Ba2 Ca1 Ir1 O6 (space group Fm-3m) by r2SCAN meta-GGA => theoretical density 6.83 g/cm3, energy relative to competing phases -96 meV atom⁻¹, cohesive energy (E_coh) 5.43 eV per atom
Ag1 Cu2 O4 Sb1 (space group P-1) by r²SCAN+rVV10 (remark: the magnetic order is undecided) => maximum magnetic moment on an individual atom 0.64 Bohr magnetons, magnetisation μ_0M 0.10 T, magnitude of the spin polarization at the Fermi level 60 %, energy of the lowest non-ferromagnetic order relative to the ferromagnetic state 0.0 meV per magnetic atom
Mo2 Ti5 (space group R-3m) by r2SCAN meta-GGA => net magnetization 0.10 μB/atom
Ac1 Ag3 O6 Sc2(21-30) (space group P63/mcm) by r2SCAN meta-GGA => surface energy σ 0.77 J m⁻²
Au1 Ir1 O4 (space group P-1) by r2SCAN meta-GGA => theoretical density 10.14 g/cm3, energy relative to competing phases 107 meV atom⁻¹, cohesive energy (E_coh) 4.08 eV per atom
Au2MoCO6 (space group P-1) by r²SCAN+rVV10 => theoretical density 6.53 g/cm3, energy relative to competing phases 90 meV atom⁻¹, cohesive energy (E_coh) 5.03 eV per atom, density of states at the Fermi energy 0.14 per eV per atom
Sc2ReOs4IrB2 (space group P4/mbm) by r2SCAN meta-GGA => G 149 GPa, E-modulus 384 GPa
Ni3 Pd13 Te2 (space group C2/m) by r2SCAN meta-GGA => G 35 GPa, E-modulus 97 GPa
Ba1 Fe4 Mn1 O8 (space group P-31m) by HSE06 hybrid DFT => computed minimum direct band gap 3.60 eV, theoretical density 4.95 g/cm3, energy relative to competing phases 25 meV atom⁻¹
La4310 (La4Ni3O10) (space group I4/mmm) by r2SCAN meta-GGA => theoretical density 7.23 g/cm3, energy relative to competing phases 10 meV atom⁻¹, cohesive energy (E_coh) 6.10 eV per atom, density of states at the Fermi energy 0.09 per eV per atom; vs measured: La4Ni3O10 (Fmmm): density 7.16 g/cm³ (powder, 298 K, from literature cell parameters, X-ray density)
SbO2F (space group C2/c) by r2SCAN meta-GGA => bulk modulus B 68 GPa
Ca3FeRhO6 (space group R-3c) by r²SCAN+U => formation energy per atom -2.45 eV per atom
Co1 Fe1 Se3 (space group Pmn21) by r²SCAN+rVV10 => average volume per atom 18.5 A^3/atom
C1 Ge1 Mn2 (space group P63/mmc) by r2SCAN meta-GGA => average volume per atom 11.2 A^3/atom
F6 Ni1 Zr1 (space group R-3) by r²SCAN+U => theoretical density 3.82 g/cm3, energy relative to competing phases 19 meV atom⁻¹
Ni2Pd3 (space group I4/mmm) by r2SCAN meta-GGA => theoretical density 10.86 g/cm3, energy relative to competing phases 27 meV atom⁻¹, cohesive energy (E_coh) 4.31 eV per atom, density of states at the Fermi energy 1.07 per eV per atom
As1 Sb1 Zr1 (space group Pnnm) by r2SCAN meta-GGA => formation energy per atom -0.82 eV per atom
Cd3 Se1 Te2 (space group Imm2) by r²SCAN+rVV10 => bulk modulus B 46 GPa
MgVCr2C2 (space group P63/mmc) by r2SCAN meta-GGA => average volume per atom 11.5 A^3/atom
Ag3 Bi2 Sn5 (space group P4/mmm) by r²SCAN+rVV10 => average volume per atom 25.5 A^3/atom
B8 Ti1 V3 (space group P6/mmm) by r2SCAN meta-GGA => net magnetization 0.00 μB/atom
Ge2 O6 Ti1 (space group Pnnm) by r²SCAN+U => bulk modulus B 245 GPa
Al2 Fe3 Sc1 (space group C2/m) by r2SCAN meta-GGA => average volume per atom 14.1 A^3/atom
Al4 Co1 Fe3 (space group Cmmm) by r2SCAN meta-GGA => computed energy gap 0.00 eV
Li24 Mn1 O15 (space group P-1) by HSE06 hybrid DFT => computed minimum direct band gap 3.20 eV, theoretical density 2.29 g/cm3, energy relative to competing phases 98 meV atom⁻¹
TlAgHg2Si2O2F12 (space group P1) by HSE06 hybrid DFT => computed energy gap 1.64 eV
Co2 In1 Ti1 (space group Pmma) by r2SCAN meta-GGA => theoretical density 7.57 g/cm3, energy relative to competing phases 162 meV atom⁻¹, cohesive energy (E_coh) 4.24 eV per atom, density of states at the Fermi energy 0.72 per eV per atom
I4 Rb1 Tl1 (space group Pnna), start: r²SCAN by GW (G0W0@r²SCAN) => computed energy gap 3.45 eV
Ba1 Na1 O6 Re1 Ta1(001) (space group P42/mmc) by r2SCAN meta-GGA => surface energy σ 1.36 J m⁻²
Al1 Fe8 Ge2 Si8 (space group P4/mmm) by r2SCAN meta-GGA => formation energy per atom -0.19 eV per atom
bismuth uranate (Bi2UO6) (space group P-3m1) by r²SCAN+U => bulk modulus B 162 GPa
Cu7 Na11 O12 (space group Cm) by r²SCAN+U => G 27 GPa, E-modulus 71 GPa